DFT results

Calculations on an adsorbed layer of atomic oxygen on the Al/Co-terminated CoAl(110) surface (O areal density 4.4 atoms nm⁻²) with BEEF-vdW on rescaled rev-vdW-DF2 geometries (remark: the same calculation in rev-vdW-DF2 missed its lab check on pure metals) yield an average adsorption energy per O atom relative to H2O(g) − H2(g), negative if exothermic of -0.94 eV. Calculations on a layer of atomic O on the Pd(111) surface (5.0 O atoms/nm²) with BEEF-vdW on rescaled rev-vdW-DF2 geometries (remark: the same calculation in rev-vdW-DF2 missed its lab check on pure metals) yield an average adsorption energy per O atom relative to H2O(g) − H2(g), negative if exothermic of 1.26 eV. Calculations on an atomic O overlayer on NiAl(100) with Al termination (O areal density 10.6 atoms nm⁻²) with rev-vdW-DF2 (remark: this method missed its lab check on pure metals; the clean slab may be magnetic; the layer reconstructs the surface, and other reconstructions may be lower; metastable, as a structure with a displaced host atom lies lower) yield an average adsorption energy per O atom relative to H2O(g) − H2(g), negative if exothermic of -2.00 eV.